First-principles data

Within r2SCAN meta-GGA, BiCaF7 (space group Cmcm) is found to have an energy cost of F2 loss of 1.48 eV per molecule and a mass loss as F2 in the first decomposition step of 9.9 %.
Within r2SCAN meta-GGA, elpasolite-type AgKCs2F6 is found to have an energy cost of F2 loss of 3.23 eV per molecule and a mass loss as F2 in the first decomposition step of 3.6 %.
PdZnF6 (space group R-3) was studied in r2SCAN meta-GGA, where its energy cost of F2 loss equals 3.18 eV per molecule and its mass loss as F2 in the first decomposition step equals 6.6 %.
CaAuF7 (space group P-1) (species: F2) was studied in DFT (PBE), where its energy cost of F2 loss equals 1.00 eV per molecule and its mass loss as F2 in the first decomposition step equals 10.3 %.
RhLiF6 (space group R-3) was studied in r2SCAN meta-GGA, where its energy cost of F2 loss equals 2.10 eV per molecule and its mass loss as F2 in the first decomposition step equals 12.7 %.
Na2CoF6 (space group P21/c) was studied in r2SCAN+U, where its energy cost of F2 loss equals 1.37 eV per molecule and its mass loss as F2 in the first decomposition step equals 8.7 %.
Within r2SCAN meta-GGA, silver trifluoride (AgF3) (space group P6122) is found to have an energy cost of F2 loss of 0.87 eV per molecule and a mass loss as F2 in the first decomposition step of 3.8 %.
Ag3F8 (space group Cmce) was studied in r2SCAN meta-GGA, where its energy cost of F2 loss equals 1.16 eV per molecule and its mass loss as F2 in the first decomposition step equals 2.2 %.
Within r2SCAN meta-GGA, CsAgF4 (space group I4/mcm) is found to have an energy cost of F2 loss of 2.34 eV per molecule and a mass loss as F2 in the first decomposition step of 6.0 %.
Within r2SCAN+U, CrKF6 (space group R-3) is found to have an energy cost of F2 loss of 1.57 eV per molecule and a mass loss as F2 in the first decomposition step of 9.3 %.
Within r2SCAN meta-GGA, PdSrF4 (space group I4/mcm) is found to have an energy cost of F2 loss of 4.30 eV per molecule and a mass loss as F2 in the first decomposition step of 14.1 %.
Within r2SCAN+rVV10, PdNaF6 (space group R-3) is found to have an energy cost of F2 loss of 0.36 eV per molecule and a mass loss as F2 in the first decomposition step of 7.8 %.